| Compound | Space group | System | Theory | Remark | ΔEf [eV/atom] |
|---|---|---|---|---|---|
| TaNbCN | P4/mmm | - | PBEsol | - | -0.93 |
| Hf2ZrSi3O12 | P1 | - | PBEsol | - | -3.09 |
| MnSeO4 | Cmcm | spins ferromagnetic | MS2 | doubtful: it includes the strain energy of another functional's geometry | -1.11 |
| GaAlS3 | Cm | - | PBE | - | -0.83 |
| Ba3Zr2S4Te3 | I4mm | - | LAK | doubtful: it includes the strain energy of another functional's geometry | -1.75 |
| SrScCuS3 | Cmcm | - | AM05 | - | -1.70 |
| Hf3NbN4 | R-3m | - | RPBE | doubtful: it includes the strain energy of another functional's geometry | -1.36 |
| NiCrO4 | Pnma | - | PBEsol | - | -1.41 |